First-principles data

WVC$_2$ [P$\bar{3}$m1, no. 164] was studied in MACE-MPA-0 (machine-learned potential), where its energy of formation equals -0.17 eV/atom.